crystal, case, method, remark, XPS chemical shift of Mg 2p3/2 from the substrate component [eV]
clean MgO(100) surface, "surface Mg atom (bonded to 5 O, and to Cl of the adsorbate; level with the adsorbate-free surface's top heavy atom; one of 4 alike) beside intact adsorbed HfCl4, surface coverage 0.71 nm⁻²", PBEsol ΔSCF on r²SCAN+rVV10 geometries, "its lab check passed, but had no case like this; a bond of the surface opens", 0.85